| compound | symmetry | system | theory | remark | result |
|---|---|---|---|---|---|
| gas-phase dissociative ionization e⁻ + Hf(OMe)4(SMe2) → Hf(OMe)4 + Me2S⁺ + 2 e⁻ | - | - | r2SCAN-D4//ωB97X-D3(BJ) | not checked against measurements | thermochemical threshold at 0 K 8.81 eV |
| Ge(100)-(2×1) surface with every surface dimer terminated by one I per atom | - | etch step (*Ge)2(*GeI)GeI + HF(g) → (*Ge)2(*GeI)GeF + HI(g) (HF replacing I), A = 1.28 nm² per surface cell | transition-state theory on HSE06-D3(BJ)//r2SCAN+rVV10 with a ωB97M-V cluster correction | r2SCAN+rVV10 missed its lab check on barriers | log10 of the rate per vacant site in s⁻¹ for barrier crossing from the gas phase, 1 Torr and 25 °C -17.3; log10 of the rate per vacant site in s⁻¹ for barrier crossing from the gas phase, 1 Torr and 250 °C -8.5; log10 of the rate per vacant site in s⁻¹ for barrier crossing from the gas phase, 1 Torr and 600 °C -3.8; log10 of the kinetic constant in s⁻¹ for the adsorbed molecule passing over the barrier at 25 °C -11.2; log10 of the kinetic constant in s⁻¹ for the adsorbed molecule passing over the barrier at 250 °C -1.5 |
| zincblende ZnSe | - | complex of N on the Se site and a vacancy on the Se sublattice, in the q = +1 charge state | r²SCAN | such values missed their lab check, which had only other elements | initial-state Zn 2p core-level binding energy shift relative to the pristine crystal for an atom 1.6 Å from the defect center 0.34 eV; mean initial-state Zn 2p binding energy shift of 2 atoms at 2.8 Å from the defect centre, relative to the pristine crystal -0.15 eV; initial-state Se 3d core-level binding energy shift relative to the pristine crystal for an atom 3.3 Å from the defect center 0.35 eV; mean initial-state Zn 2p binding energy shift of 2 atoms at 3.7 Å from the defect centre, relative to the pristine crystal 0.83 eV; initial-state Zn 2p core-level binding energy shift relative to the pristine crystal for an atom 3.9 Å from the defect center -0.19 eV; mean initial-state Se 3d binding energy shift of 2 atoms at 4.4 Å from the defect centre, relative to the pristine crystal 0.15 eV |
| α-quartz SiO2(0001) with 9.7 geminal silanols per nm² | - | etch step (*O)2SiF2 + HCl(g) + NH3(g) → (*O)SiClF2 + *OH + NH3(g) (HCl breaking the Si-O back bond, with NH3 as the proton's relay), 1.44 nm² cell | HSE06-D3(BJ)//r2SCAN+rVV10 | r2SCAN+rVV10 missed its lab check on barriers; a higher saddle may lie on the way; the saddle covers only a later part of the step | TS energy relative to isolated reactants 0.35 eV |
| non-crystalline In-Zn oxide of metal composition In:Zn = 1:3 | - | O atom (bonded to 1 In and 3 Zn; 3.77 Å from the defect) at interstitial H (charge -1; as a hydroxyl; nearest metals In at 2.4 Å, In at 2.5 Å, Zn at 2.6 Å, Zn at 2.8 Å and In at 3.0 Å) | r²SCAN | not checked against measurements; a learned potential made the glass; it may ionize in a larger cell; metals trap two of the electrons, and in HSE06 such forms are almost never as stable as charge +1; without the cell's charged background, about 0.2 eV higher per unit of positive charge; with the core hole its sign may differ | initial-state O 1s core-level binding energy shift relative to the O average in the defect-free film -0.01 eV; defect-induced initial-state shift in the O 1s binding energy of the same atom 0.04 eV |
| bare Nb(110) | - | ordered monolayer of the phosphonic acid C8H19O3P (R-PO(OH)2 → RPO3H* + ½ H2, R = octyl), 3.72 molecules per nm², 2 per cell | optB88-vdW on rev-vdW-DF2 geometries | not checked against measurements | reaction energy per molecule relative to the uncoated surface and gas-phase molecules (negative = favorable) -4.09 eV |
| diffusion of the pair of substitutional C and a vacancy on Si sites along the (114)[1-10] symmetric tilt grain boundary in C11b WSi2 | - | - | PBEsol | not checked against measurements | E$_{m}$ along [1$\bar{1}$0] 1.55 eV; E$_{m}$ along [22$\bar{1}$] 3.04 eV; migration barrier along the easiest direction, referenced to bulk -0.38 eV; migration barrier in the easiest direction minus the bulk's, plus the segregation energy -3.56 eV |
| a parallel bilayer of Bi2Se3 in AbCaB CaBcA stacking | - | sites lettered from the bottom, anions in capitals | rev-vdW-DF2 | not checked against measurements | valence band maximum with respect to the top-surface vacuum level -5.790 eV; CBM vs. vacuum (top surface) -5.285 eV |
| Al$_{2}$O$_{3}$ (amorphous, bare surface) | - | O atom (bonded to H and C, and to Al of the surface) of intact adsorbed acetylacetone (enol), surface coverage 0.90 nm⁻² | PBEsol ΔSCF on r2SCAN+rVV10 geometries | not checked against measurements; one small patch, and a learned potential made the glass; at best metastable, as a reacted form is lower | oxygen 1s core-level binding-energy shift relative to O bonded to H and C in gaseous Hacac 0.54 eV |
| HfSiO$_{4}$ | No. 141 | complex of P on the Si site and antisite Si on the Hf sublattice, charge +1, Cs symmetry, local vibrational mode: the 2nd highest of 2 | RPBE at r2SCAN's lattice | its lab check passed, but had no case like this; the structure may be metastable in r2SCAN; may lie within the host's longitudinal optical band | vibrational frequency in the harmonic approximation 1130 cm-1 |
| C on Si's site near the interface of nitrided SiO2 on the polar faces of 4H-SiC | - | 3.9 Å into the 4H-SiC from interface 2, the C face, (000-1), of 4H-SiC against nitrided SiO2, at a site bonded to 4 C | HSE06 | one site in one model; shallow levels aren't counted | q (stable for all E$_{F}$ in the 4H-SiC gap) 0.00 e |
| non-crystalline In-Ga oxide of metal composition In:Ga = 3:1 | - | O atom (bonded to 3 In; 2.75 Å from the defect) at an O vacancy (charge 0; the missing O was bonded to 3 In; nearest metals In at 1.6 Å, In at 2.2 Å, In at 2.6 Å, In at 2.8 Å and Ga at 3.0 Å) | r²SCAN | not checked against measurements; a learned potential made the glass; with the core hole its sign may differ | initial-state O 1s core-level binding energy shift relative to the O average in the defect-free film -0.02 eV; defect-induced initial-state shift in the O 1s binding energy of the same atom 0.27 eV |
| Al | No. 225 | substitutional Be impurity | r²SCAN | not checked against measurements | dissolution energy of Be, referenced to bulk Be 0.67 eV |
| isolated V atom on pristine Pnma-NiSi(010) (b < a, c) | - | - | RPBE | the same calculation in r2SCAN+rVV10 missed its lab check on metal adatoms; the adatom is metastable, as it's lower once it enters or rearranges the surface; probably depends on the cell's size; functionals disagree on its spin; the thin slab distorts; the surface is metastable, as it has a lower form | adsorption energy relative to the free atom (negative = bound) -4.667 eV |
| In$_{3}$AlAs$_{4}$ | No. 215 | Pt on the In site, chemically ordered alloy | r2SCAN+rVV10 | the spin is unsure | no. of unpaired e⁻ (charge +2) 1; no. of unpaired e⁻ (charge 0) 1; Pt site-projected magnetic moment inside the PAW augmentation sphere, defect charge +2 0.23 μB; Pt site-projected magnetic moment inside the PAW augmentation sphere, defect charge 0 0.31 μB |
| subsurface interstitial F under the Co/Si-terminated CoSi(100) surface | - | the most weakly bound atom of an adsorbed layer of 5.1 F atoms/nm² (4 per cell), with the others left on the surface, most stable site up to 2.15 Å deep | RPBE on rescaled rev-vdW-DF2 geometries | the same calculation in rev-vdW-DF2 missed its lab check on pure metals | energy relative to adsorbed F 4.85 eV |
| zinc-blende BP | F-43m | Pb on B's site | r2SCAN with HSE06 band edges | a further charge may be stable; this method missed its lab check | most positive thermodynamically stable charge state 1 e; lowest value of q among the stable charge states 0.00 e |
| monoclinic HfO$_{2}$ | - | complex of C on the O site and S on the O site, charge +1, spin 1/2, on the O site with 3 Hf at a mean 2.08 Å and the O site with 3 Hf at a mean 2.08 Å, about C1 symmetry, nucleus: Hf with 6 O at 2.03 to 2.27 Å, 1 C at 2.25 Å and 1 S at 3.22 Å, 2.25 Å from the atom with the most spin | HSE06 | - | Voronoi spin population of the atom 0.012 electrons; p-orbital spin population in the atom's PAW sphere 0.001 electrons; atomic d spin population ρ$_{d}$ (PAW sphere) 0.003 electrons |
| the reaction SiClCH3* → CH3* + SiCl* on Si/Ti-terminated Ti5Si3(0001) | - | - | r2SCAN+rVV10//rev-vdW-DF2 | not checked against measurements; run without spin, with rev-vdW-DF2's change with spin added; the program warned about an electronic state | reaction energy at infinite separation of the adsorbed species -0.16 eV |
| Ta substituting for Al at the Σ3 (111)[1-10] symmetric tilt grain boundary in CsCl-type NiAl | - | 3.52 solute atoms per nm² | r²SCAN | - | d$_{min}$(Ta-Ni) 2.59 Å; d$_{min}$(Ta-Al) 2.98 Å; Bader charge of the Ta solute 1.26 e; extra boundary-normal displacement of the grains compared with the clean boundary (positive = expansion) 0.13 Å |
| Al(N(CH3)2)2(CH3) adsorbed on Al-terminated Al3Ti(110) precovered with 8.6 C per nm² | - | lateral cell area: 1.4 nm² | r2SCAN+rVV10//rev-vdW-DF2 | the same calculation in rev-vdW-DF2 missed its lab check on clean surfaces; the surface itself rearranges; the layer rearranges into a lower form than its reference; the layer has a lower arrangement that the search missed; may include a further rebuilding of the surface | adsorption energy, with more negative values meaning stronger binding -4.55 eV; ΔE$_{ads}$ relative to the clean surface (positive = weaker adsorption) -1.74 eV |
| hydrogen-passivated Si$_{0.5}$Ge$_{0.5}$(100)-2×1 surface with a single H bonded to every dimer atom | - | etch step (*Ge)(*Si)(*SiH)GeH + H2O2(g) → (*Ge)(*Si)GeH(OH) + *SiH(OH) (H2O2 breaking the Ge-Si dimer bond), at the Ge initially bonded to H (1.54 Å), Si (2.40 Å), Si (2.46 Å) and Ge (2.44 Å), breaking its 2.46 Å bond, 1.22 nm² cell | rev-vdW-DF2//r2SCAN+rVV10 | not checked against measurements; one random arrangement of the alloy | energy of the product state with respect to the non-interacting reactants -4.41 eV |
| Ge–Ge bond cleavage in the SiGe cluster model Ge(SiH$_{3}$)$_{2}$(OH)-GeH$_{3}$ by HF$_{2}$⁻ in aqueous solution | - | 3 additional explicit water molecules, 1 M etchant, direct pathway without adduct formation | LC-ωPBE-D3(BJ)/SMD//B3LYP-D4 | this method missed its lab check; the change with temperature is unreliable; ωB97M-V's barriers for Ge and SiGe are far above those from measured etch rates | log10 of the pseudo-first-order Eyring rate constant per bond in s⁻¹ at 80 °C and 1 mol/L etchant -10.5 |
| In-Ga-Zn oxide (amorphous, 2:3:1 metal atomic ratio) | - | O atom (bonded to 1 In, 1 Ga and 2 Zn; 2.39 Å from the defect) at interstitial H (charge +1; as a hydroxyl; nearest metals Zn at 2.5 Å, In at 2.7 Å, Zn at 2.7 Å, In at 2.8 Å and Ga at 3.1 Å) | r²SCAN | not checked against measurements; a learned potential made the glass; includes a lasting rearrangement of the glass; without the cell's charged background, about 0.2 eV higher per unit of positive charge; with the core hole its sign may differ | initial-state O 1s core-level binding energy shift relative to the O average in the defect-free film 0.19 eV; defect-induced initial-state shift in the O 1s binding energy of the same atom 0.09 eV |
| the gas-phase protolysis YCp3 + HCOOH → Y(HCOO)Cp2 + CpH | - | - | ωB97X-D3(BJ) | - | activation entropy ΔS‡ at 298 K and 1 bar for the singlet pathway from isolated reactants -166.2 J/(mol K); zero-point energy of the singlet transition state relative to the separated reactants -8.9 kJ mol⁻¹ |
| Al_Hf–V_O defect pair at a 90° head-to-tail domain wall on the (011) plane of ferroelectric HfO$_{2}$ (Pca21) | - | a twin that exchanges b and c, by the operation (a,c,b), charge +1, defect at (0.5, 0, 0.5) and (0.25, -0.25, 0.75) of the non-polar parent's cell, 3-fold O site, one defect per 74 Å² of wall, wall moving with oxygen staying in its cation tetrahedron | r2SCAN+rVV10 | not checked against measurements | domain-wall motion barrier without the defect, for the same wall area 0.069 eV |
| the reaction PFO* → PF* + O* on Co(0001) | - | - | harmonic transition-state theory on RPBE//rev-vdW-DF2 | - | decadic logarithm of the forward rate coefficient in s⁻¹ at 200 °C 3.1; decadic logarithm of the forward rate coefficient in s⁻¹ at 300 °C 4.8; decadic logarithm of the forward rate coefficient in s⁻¹ at 400 °C 6.0; 300 °C reverse rate constant per site at unit coverages, log10(k/s⁻¹) 4.5 |
| Ni_2 cluster on the clean RuO$_{2}$(110) surface | - | non-reacted adsorption configuration | PBEsol | the same calculation in r2SCAN+rVV10 missed its lab check; rests on an intact structure that is metastable against reacting with the surface; the slab's magnetism may be an artefact | E(heaped or upright) − E(flat-lying) 2.08 eV |
| MgO | No. 225 | complex of Ga on the Mg site and a vacancy on the O sublattice, charge 0, spin 1/2, about C4v symmetry, nucleus: Mg with 5 O at 2.06 to 2.11 Å, 2.86 Å from the atom with the most spin, mean of 4 alike | r2SCAN on HSE06 geometries | - | e²qQ/h for ²⁵Mg 3.90 MHz; Voronoi spin population of the atom 0.054 electrons |
| the reaction SiH2I2* → SiHI2* + H* on Si-terminated Mo3Si(110) precovered with 3.0 CO per nm² | - | 1.35 nm² cell | harmonic transition-state theory on RPBE//rev-vdW-DF2 | it may split as it lands | decadic logarithm of the forward rate coefficient in s⁻¹ at 200 °C 12.3; decadic logarithm of the forward rate coefficient in s⁻¹ at 300 °C 12.5; decadic logarithm of the forward rate coefficient in s⁻¹ at 400 °C 12.6 |
| second transition state for Ti–O bond cleavage in Ti(OH)F$_{2}$-OTi(OH)$_{3}$ (TiO$_{2}$ cluster model) by HCl in aqueous solution | - | 3 further explicit waters, etchant at 1 mol/L, its parts already together, a path on which the metal first binds the new group; at this point: Ti-O breaks | B3LYP-D4/C-PCM | - | d(Ti–O) for the bond to the leaving group 3.089 Å; magnitude of the unstable-mode frequency 58 cm-1 |
| CH$_{2}$CH adsorbed on Al-terminated D023-ZrAl$_{3}$(110) | - | - | r2SCAN+rVV10//rev-vdW-DF2 | the same calculation in rev-vdW-DF2 missed its lab check | formation energy (reference species: CH$_{4}$(g), H$_{2}$(g)) 2.07 eV |